{"compound": "Sc6Ta3C6S2Br", "space_group": "P-3m1, #164", "method": "linear response in LDA", "largest Stoner product": 0.35}